First-principles data

We ran WC on NiAu₂Zn (Fm3̄m, no. 225) and found that its D(E) averaged from about 0.2 eV below to about 0.2 eV above EF is 0.463 states/eV per atom and its mean Fermi speed is 7.583 10⁵ m/s. When MgAgZn2 (I4/mmm) is calculated with GGA-PBEsol, the D(E) averaged from about 0.2 eV below to about 0.2 eV above EF is 0.255 states/eV per atom, the mean Fermi speed is 10.36 10⁵ m/s, the polycrystalline shear modulus in the Voigt-Reuss-Hill approximation is 28.16 GPa, the Hill-averaged Young's modulus is 75.66 GPa, the elastic stiffness c11 is 103.0 GPa and the elastic stiffness c12 is 69.82 GPa.